Crystal	Symmetry	Theory	Density of states within about 0.4 eV of the Fermi level [states/eV per atom]
Sr2NiPdIn2	Pmn21	HSE06	0.424